Ba7ZrCa4Au4 in Imm2, far pair by DFT (PBEsol) (remark: doubtful) -> energy change ΔE on forming the pair from isolated defects -0.153 eV
SrMo6PS7 in R-3, far pair by DFT (PBEsol) (remark: doubtful: the cell, or its vacuum, may be too small for this result) -> energy change ΔE on forming the pair from isolated defects -0.127 eV
Pt8ZrSn7 in P-6m2, no. 187, distant dopant pair by CHGNet 0.3.0 (machine-learned potential) (remark: doubtful: it relaxed to a cell whose proportions differ from the given one's by over 8%) -> energy change ΔE on forming the pair from isolated defects 0.025 eV
TiIn7As5Sb3 in Cm, no. 8, distant dopant pair by DFT (PBEsol) (remark: doubtful: the cells may differ in a second way, such as a distortion that only some of them made, so their differences needn't come from the stated change) -> energy change ΔE on forming the pair from isolated defects -0.202 eV
Nb10LiGa7 in Cm, close pair by DFT (PBEsol) (remark: doubtful: the cells may differ in a second way, such as a distortion that only some of them made, so their differences needn't come from the stated change) -> energy change ΔE on forming the pair from isolated defects -0.941 eV
Al12GeP7As2Sb2 in P1, no. 1, middle impurity pair by HSE06 hybrid DFT (remark: doubtful: it includes the strain energy of another functional's geometry) -> energy change ΔE on forming the pair from isolated defects 0.092 eV
In7FeSe8 in Cm, no. 8, distant dopant pair by BEEF-vdW (remark: doubtful: it includes the strain energy of another functional's geometry) -> energy change ΔE on forming the pair from isolated defects -0.212 eV
In4Al7GeP12 in P1, no. 1, near configuration by SOGGA (remark: doubtful: it includes the strain energy of another functional's geometry) -> energy change ΔE on forming the pair from isolated defects -0.255 eV